NaTiV2O6 (Cm) | PBEsol | mean distance from the Na site to its 6 nearest neighbours 2.396 Å